Simulation summary

a (110)-oriented MgPtPdAl surface (F-43m, no. 216) (4.4 Å thick film) was studied in HSE06 hybrid DFT (remark: doubtful: it includes the strain energy of another functional's geometry), where its E_surf equals 1.20 J/m².
Within SevenNet-l3i5 (machine-learned potential), the (11-20) surface of Al5P2As2Sb (R3m) (8.0 Å film) is found to have an E_surf of 0.65 J/m².
Within DFT (PBEsol), a (11-20)-oriented CaYSeS surface (R3m, no. 160) (4.0 Å thick film) is found to have an E_surf of 0.97 J/m².
Within SCAN, the (110) surface of AcOH (F-43m) (4.1 Å film) (remark: doubtful: it includes the strain energy of another functional's geometry) is found to have an E_surf of 0.72 J/m².
a (110)-oriented Ca2HgSn surface (Fm-3m, no. 225) (10.7 Å thick film) was studied in r2SCAN+SOC, where its E_surf equals 0.66 J/m².
Within PET-OMat-S+D3(BJ) (machine-learned potential), a (100)-oriented CsAlH2 surface (Cmcm, no. 63) (5.9 Å thick film) is found to have an E_surf of 0.33 J/m².
a (110)-oriented RhCu4Al5 surface (P4/m, no. 83) (13.9 Å thick film) was studied in HISS (remark: doubtful: it includes the strain energy of another functional's geometry), where its E_surf equals 1.63 J/m².
Within MACE-MPA-0 (machine-learned potential), a (100)-oriented MgAuCu2 surface (I4/mmm, no. 139) (3.9 Å thick film) is found to have an E_surf of 1.01 J/m².
The (11-20) surface of Na3LaCl6 (R-3) (10.5 Å film) was studied in HSE12s (remark: doubtful: it includes the strain energy of another functional's geometry), where its E_surf equals 0.27 J/m².
Within HSE06 hybrid DFT, a (10-10)-oriented Ca2Pd4InSn surface (P-3m1, no. 164) (3.9 Å thick film) (remark: doubtful: it includes the strain energy of another functional's geometry) is found to have an E_surf of 1.16 J/m².
a (010)-oriented CaYAgS3 surface (P21/m, no. 11) (7.8 Å thick film) was studied in r2SCAN+SOC (remark: doubtful: it includes the strain energy of another functional's geometry), where its E_surf equals 0.77 J/m².
The (010) surface of InGaSb2 (Pmc21) (7.7 Å film) was studied in HISS (remark: doubtful: it includes the strain energy of another functional's geometry), where its E_surf equals 0.47 J/m².
Within HSE06 hybrid DFT, a (110)-oriented Rh2NiAl surface (Fm-3m, no. 225) (10.4 Å thick film) (remark: doubtful: it includes the strain energy of another functional's geometry) is found to have an E_surf of 1.77 J/m².
a (110)-oriented Hf2Ti3CN4 surface (I4mm, no. 107) (4.4 Å thick film) was studied in HSEsol (remark: doubtful: it includes the strain energy of another functional's geometry), where its E_surf equals 1.80 J/m².
a (100)-oriented GdCuOSe surface (P4/nmm, no. 129) (7.8 Å thick film) was studied in DFT (PBEsol), where its E_surf equals 0.90 J/m².
Within DFT-LDA, a (10-10)-oriented PdNi5 surface (P-62m, no. 189) (15.1 Å thick film) (remark: doubtful: it includes the strain energy of another functional's geometry) is found to have an E_surf of 3.07 J/m².
a (100)-oriented LaYBC2 surface (I4mm, no. 107) (7.5 Å thick film) was studied in r2SCAN+SOC (remark: doubtful: the cells may differ in a second way, such as a distortion that only some of them made, so their differences needn't come from the stated change), where its E_surf equals 1.40 J/m².
Within r2SCAN meta-GGA, a (100)-oriented ScV2 surface (I4/mmm, no. 139) (7.9 Å thick film) is found to have an E_surf of 2.12 J/m².
a (100)-oriented Y3Ni2Si2 surface (Immm, no. 71) (10.0 Å thick film) was studied in MACE-MPA-0 (machine-learned potential), where its E_surf equals 1.43 J/m².
Within mBEEF, a (100)-oriented Mg2Ga2Al3 surface (C2/m, no. 12) (4.7 Å thick film) (remark: doubtful: it includes the strain energy of another functional's geometry) is found to have an E_surf of 0.83 J/m².
Within r2SCAN+D3(BJ)-ATM, the (010) surface of GaAl2PSb2 (Cm) (10.5 Å film) is found to have an E_surf of 0.78 J/m².
a (110)-oriented RuRh2Ga3 surface (P4/mmm, no. 123) (8.5 Å thick film) was studied in HISS (remark: doubtful: it includes the strain energy of another functional's geometry), where its E_surf equals 1.94 J/m².
Within r2SCAN meta-GGA, the (100) surface of K2CdSnS4 (C2) (14.2 Å film) is found to have an E_surf of 0.26 J/m².
The (101) surface of tantalum diarsenide (TaAs2) (I4/mmm, no. 139) (9.5 Å thick film) was studied in MS1 (remark: doubtful: it includes the strain energy of another functional's geometry), where its E_surf equals 0.76 J/m².